Calculated properties

crystal	symmetry	method	phonon-limited resistivity at 300 K [μΩ cm]
ErNi₂Si₂	No. 139	r2SCAN	17
YAg	Pm-3m	r2SCAN	18
Sc₂NS	No. 194	PBEsol	21
BiSc₃Te₂	No. 71	r2SCAN	41
Zr₂CBi	No. 194	PBEsol	17
KNb₆Se₈	No. 174	r2SCAN	304
CaCu₂Al₃	No. 191	r2SCAN	9
HfPtAl	No. 189	r2SCAN	63
ZrTi₂Ni	No. 63	r2SCAN	47
CuAgZn₂	No. 225	r2SCAN	8
Ba3Pd4As4	C2/m	PBEsol	117
Sc2Zr3N4	C2/m	r2SCAN	36